Simulation summary

W2CSi (P-6m2) was studied in PBEsol, where its bulk modulus B equals 301 GPa.